SrAgSBr in R-3m was studied in DFT-HSE06, where its calculated E$_{gap}$ equals 2.8 eV.
Within DFT-HSE06, Rb$_{3}$Tm$_{3}$ThTe$_{8}$ in R$\bar{3}$m (remark: 4f levels left out) is found to have a calculated E$_{gap}$ of 1.9 eV.